DFT results

| Crystal | Case | Functional | Remark | Free energy of the pre-reaction complex with respect to the isolated reactants at 25 °C [kJ/mol] | Gibbs free energy of the first transition state (Ge-F bond formation and Ge-Ge bond cleavage) relative to the separated reactants at 25 °C [kJ/mol] | Gibbs energy of I1 relative to the free reactants, bond broken and a new group on the center, at 25 °C [kJ/mol] | ΔG of the second intermediate vs. separated reactants (bond broken, new group bound to the center, 25 °C) [kJ/mol] | Free energy of the H-transfer transition state TS3 relative to the isolated reactants at 25 °C [kJ/mol] | ΔG of the product complex vs. separated reactants (25 °C) [kJ/mol] |
|---|---|---|---|---|---|---|---|---|---|
| reaction of F⁻ and NH4⁺ with GeH(GeH3)(OH)-GeH3 in water breaking the Ge-Ge bond (cluster model of Ge) | explicit solvation by 3 extra waters, 1 molar etchant in preassociated form, direct channel, not via an adduct | PBE0-D3(BJ)/SMD//B3LYP-D4 | this method missed its lab check | 15.4 | 112.5 | 110.5 | 119.8 | 128.8 | 45.5 |